Calculated properties

Calculations on V_O in amorphous In-Zn-O (In:Zn = 1:1 at. ratio) (N = 162 atoms, sample 1) with HSE06 + transition-state theory with r2SCAN prefactors (remark: a learned potential made the glass; not checked against measurements; corrected for the glass's own relaxation) yield a log10 of the defect diffusion coefficient in cm²/s at 100 °C, with the Fermi level at the CBM and trapping at charge 0 of -16.3, a log10 of the defect diffusion coefficient in cm²/s at 200 °C, with the Fermi level at the CBM and trapping at charge 0 of -13.2, a log10 of the defect diffusion coefficient in cm²/s at 300 °C, with the Fermi level at the CBM and trapping at charge 0 of -11.2 and a log10 of the defect diffusion coefficient in cm²/s at 400 °C, with the Fermi level at the CBM and trapping at charge 0 of -9.8.

With DD-PBE0 + transition-state theory with r2SCAN prefactors, we obtain for an O vacancy in amorphous In-Zn oxide (In:Zn = 1:2) (156-atom sample no. 4) (remark: a learned potential made the glass; not checked against measurements) a lg(D / cm² s⁻¹) at 100 °C for q = +2 of -16.8, a lg(D / cm² s⁻¹) at 200 °C for q = +2 of -13.7, a lg(D / cm² s⁻¹) at 300 °C for q = +2 of -11.8 and a lg(D / cm² s⁻¹) at 400 °C for q = +2 of -10.5.

With HSE06 (relaxed in HSE06) + transition-state theory with r2SCAN prefactors, we obtain for V_O in amorphous In-Zn-O (In:Zn = 2:1 at. ratio) (averaged across samples) (remark: a learned potential made the glass; not checked against measurements) a log10 of the defect diffusion coefficient in cm²/s at 100 °C, with the Fermi level at the CBM and trapping at charge 0 of -16.0, a log10 of the defect diffusion coefficient in cm²/s at 200 °C, with the Fermi level at the CBM and trapping at charge 0 of -12.8, a log10 of the defect diffusion coefficient in cm²/s at 300 °C, with the Fermi level at the CBM and trapping at charge 0 of -10.7 and a log10 of the defect diffusion coefficient in cm²/s at 400 °C, with the Fermi level at the CBM and trapping at charge 0 of -9.2.

Calculations on interstitial H in amorphous InGaZnO4 of low density (4.75 g/cm³) (168-atom sample no. 1) with HISS + transition-state theory with r2SCAN prefactors (remark: a learned potential made the glass; the activation energy is too high, to judge by measurements) yield a log10 of the defect diffusion coefficient in cm²/s at 100 °C, with the Fermi level at the CBM and trapping at charge -1 of -16.5, a log10 of the defect diffusion coefficient in cm²/s at 200 °C, with the Fermi level at the CBM and trapping at charge -1 of -13.4, a log10 of the defect diffusion coefficient in cm²/s at 300 °C, with the Fermi level at the CBM and trapping at charge -1 of -11.4 and a log10 of the defect diffusion coefficient in cm²/s at 400 °C, with the Fermi level at the CBM and trapping at charge -1 of -10.1.

With DD-PBE0 + transition-state theory with r2SCAN prefactors, we obtain for oxygen vacancy in amorphous In–Ga–Zn–O (In:Ga:Zn = 1:1:2) (N = 162 atoms, sample 1) (remark: a learned potential made the glass; not checked against measurements; corrected for the glass's own relaxation) a lg(D / cm² s⁻¹) at 100 °C for q = +2 of -18.5, a lg(D / cm² s⁻¹) at 200 °C for q = +2 of -15.0, a lg(D / cm² s⁻¹) at 300 °C for q = +2 of -12.8 and a lg(D / cm² s⁻¹) at 400 °C for q = +2 of -11.3.

With HSE06 + transition-state theory with r2SCAN prefactors, we obtain for V_O in amorphous In-Zn-O (In:Zn = 5:1 at. ratio) (N = 174 atoms, sample 1) (remark: a learned potential made the glass; not checked against measurements) a lg(D / cm² s⁻¹) at 100 °C for q = +2 of -18.1, a lg(D / cm² s⁻¹) at 200 °C for q = +2 of -14.6, a lg(D / cm² s⁻¹) at 300 °C for q = +2 of -12.3 and a lg(D / cm² s⁻¹) at 400 °C for q = +2 of -10.8.

With HISS + transition-state theory with r2SCAN prefactors, we obtain for H interstitial in amorphous In-Ga-Zn-O (In:Ga:Zn = 3:1:1) (N = 168 atoms, sample 6) (remark: a learned potential made the glass; the activation energy is too high, to judge by measurements) a lg(D / cm² s⁻¹) at 100 °C for q = +1 of -20.5, a lg(D / cm² s⁻¹) at 200 °C for q = +1 of -16.6, a lg(D / cm² s⁻¹) at 300 °C for q = +1 of -14.0 and a lg(D / cm² s⁻¹) at 400 °C for q = +1 of -12.2.

Calculations on interstitial H in amorphous Ga-Zn-O with an Ga/Zn atomic ratio of 1/2 (N = 156 atoms, sample 6) with r2SCAN + transition-state theory (remark: a learned potential made the glass; the activation energy is too high, to judge by measurements; a lower path may be missing) yield a log10 of the defect diffusion coefficient in cm²/s at 100 °C, with the Fermi level at the CBM and trapping at charge -1 of -16.3, a log10 of the defect diffusion coefficient in cm²/s at 200 °C, with the Fermi level at the CBM and trapping at charge -1 of -13.0, a log10 of the defect diffusion coefficient in cm²/s at 300 °C, with the Fermi level at the CBM and trapping at charge -1 of -10.8 and a log10 of the defect diffusion coefficient in cm²/s at 400 °C, with the Fermi level at the CBM and trapping at charge -1 of -9.3.

With DD-PBE0 + transition-state theory with r2SCAN prefactors, we obtain for H_i in a-Ga2O3 (N = 180 atoms, sample 1) (remark: a learned potential made the glass; the activation energy is too high, to judge by measurements) a lg(D / cm² s⁻¹) at 100 °C for q = +1 of -20.7, a lg(D / cm² s⁻¹) at 200 °C for q = +1 of -16.4, a lg(D / cm² s⁻¹) at 300 °C for q = +1 of -13.6 and a lg(D / cm² s⁻¹) at 400 °C for q = +1 of -11.6.

Calculations on V_O in amorphous In-Zn-O (In:Zn = 1:3 at. ratio) (averaged across samples) with DD-PBE0 + transition-state theory with r2SCAN prefactors (remark: a learned potential made the glass; not checked against measurements) yield a log10 of the defect diffusion coefficient in cm²/s at 100 °C, with the Fermi level at the CBM and trapping at charge 0 of -19.7, a log10 of the defect diffusion coefficient in cm²/s at 200 °C, with the Fermi level at the CBM and trapping at charge 0 of -15.7, a log10 of the defect diffusion coefficient in cm²/s at 300 °C, with the Fermi level at the CBM and trapping at charge 0 of -13.0 and a log10 of the defect diffusion coefficient in cm²/s at 400 °C, with the Fermi level at the CBM and trapping at charge 0 of -11.3.

With r2SCAN + transition-state theory, we obtain for H interstitial in amorphous In-Ga-Zn-O (In:Ga:Zn = 5:1:3) (N = 168 atoms, sample 6) (remark: a learned potential made the glass; the activation energy is too high, to judge by measurements) a lg(D / cm² s⁻¹) at 100 °C for q = +1 of -18.3, a lg(D / cm² s⁻¹) at 200 °C for q = +1 of -14.7, a lg(D / cm² s⁻¹) at 300 °C for q = +1 of -12.3 and a lg(D / cm² s⁻¹) at 400 °C for q = +1 of -10.7.

With r2SCAN + transition-state theory, we obtain for H interstitial in amorphous In-Ga-Zn-O (In:Ga:Zn = 2:3:1) (N = 174 atoms, sample 1) (remark: a learned potential made the glass; the activation energy is too high, to judge by measurements) a lg(D / cm² s⁻¹) at 100 °C for q = +1 of -17.8, a lg(D / cm² s⁻¹) at 200 °C for q = +1 of -14.1, a lg(D / cm² s⁻¹) at 300 °C for q = +1 of -11.8 and a lg(D / cm² s⁻¹) at 400 °C for q = +1 of -10.2.

Calculations on V_O in amorphous In-Ga-O (In:Ga = 1:5 at. ratio) (N = 180 atoms, sample 4) with HISS + transition-state theory with r2SCAN prefactors (remark: a learned potential made the glass; not checked against measurements; corrected for the glass's own relaxation) yield a lg(D / cm² s⁻¹) at 100 °C for q = +2 of -20.0, a lg(D / cm² s⁻¹) at 200 °C for q = +2 of -15.9, a lg(D / cm² s⁻¹) at 300 °C for q = +2 of -13.3 and a lg(D / cm² s⁻¹) at 400 °C for q = +2 of -11.4.

Calculations on an O vacancy in amorphous Ga-Zn oxide (Ga:Zn = 1:1) (162-atom sample no. 5) with DD-PBE0 + transition-state theory with r2SCAN prefactors (remark: a learned potential made the glass; not checked against measurements; the highest saddle's energy is only estimated; a lower path may be missing) yield a lg(D / cm² s⁻¹) at 100 °C for q = +2 of -22.6, a lg(D / cm² s⁻¹) at 200 °C for q = +2 of -17.9, a lg(D / cm² s⁻¹) at 300 °C for q = +2 of -15.1 and a lg(D / cm² s⁻¹) at 400 °C for q = +2 of -13.2.

Calculations on oxygen vacancy in amorphous In–Ga–Zn–O (In:Ga:Zn = 3:1:2) (N = 168 atoms, sample 5) with DD-PBE0 + transition-state theory with r2SCAN prefactors (remark: a learned potential made the glass; not checked against measurements; the highest saddle's energy is only estimated) yield a log10 of the defect diffusion coefficient in cm²/s at 100 °C, with the Fermi level at the CBM and trapping at charge 0 of -17.6, a log10 of the defect diffusion coefficient in cm²/s at 200 °C, with the Fermi level at the CBM and trapping at charge 0 of -14.0, a log10 of the defect diffusion coefficient in cm²/s at 300 °C, with the Fermi level at the CBM and trapping at charge 0 of -11.7 and a log10 of the defect diffusion coefficient in cm²/s at 400 °C, with the Fermi level at the CBM and trapping at charge 0 of -10.1.

Calculations on an O vacancy in amorphous In-Ga-Zn oxide (In:Ga:Zn = 1:4:1) (mean over samples) with HISS + transition-state theory with r2SCAN prefactors (remark: a learned potential made the glass; not checked against measurements) yield a log10 of the defect diffusion coefficient in cm²/s at 100 °C, with the Fermi level at the CBM and trapping at charge 0 of -35.8, a log10 of the defect diffusion coefficient in cm²/s at 200 °C, with the Fermi level at the CBM and trapping at charge 0 of -28.5, a log10 of the defect diffusion coefficient in cm²/s at 300 °C, with the Fermi level at the CBM and trapping at charge 0 of -23.7 and a log10 of the defect diffusion coefficient in cm²/s at 400 °C, with the Fermi level at the CBM and trapping at charge 0 of -20.4.